{"formula": "Mn2TaSe6", "sg": "C2/m, monoclinic", "xc": "r2SCAN+rVV10", "energy of formation [eV per atom]": -0.75}
{"formula": "Ti4Os5Ge", "sg": "P4/m", "case": "(211) surface", "xc": "r²SCAN", "surface energy [J/m²]": 2.82}
{"formula": "Sr2Ni2GeP", "sg": "P21, monoclinic", "xc": "r²SCAN", "net moment [μB per atom]": 0.00}
{"formula": "NiPt6Ga2(310) slab", "sg": "C2/m, monoclinic", "case": "slab: large", "xc": "r²SCAN", "adsorption energy of H by r2SCAN [eV]": -0.55, "adsorption energy of O by r2SCAN [eV]": 0.65, "adsorption energy of H less that of O by r2SCAN [eV]": -1.20}
{"formula": "NiAs-type magnesium selenide", "xc": "r²SCAN", "volume [Å³ per atom]": 20.6}
{"formula": "Pd12Cu3Sb4", "sg": "I-43d, cubic", "xc": "r²SCAN", "volume [Å³ per atom]": 15.8}
{"formula": "Ba6Ta5O18", "sg": "R-3m, rhombohedral", "case": "neutral oxygen vacancy defect", "xc": "r²SCAN", "change of the net moment by a vacancy [μB]": 0.00}
{"formula": "Ti2BN(10-13) slab", "sg": "P-3m1, trigonal", "xc": "r²SCAN", "work function [eV]": 3.71}
{"formula": "Zr4Si3As4Te", "sg": "Pmm2, orthorhombic", "xc": "r²SCAN", "bulk modulus [GPa]": 110}
{"formula": "KNa3Ge12P12", "sg": "P4/m, tetragonal", "xc": "r2SCAN+rVV10", "net moment [μB per atom]": 0.00}
{"formula": "PbTi14Sn4TcO40", "sg": "P-1, triclinic", "xc": "r²SCAN", "density [g/cm³]": 5.26, "energy above competing phases [meV/atom]": 57, "cohesive energy [eV/atom]": 6.15}
{"formula": "Cs8W3TeO16(013) slab", "sg": "Pm, monoclinic", "xc": "r²SCAN", "surface energy [J/m²]": 0.23}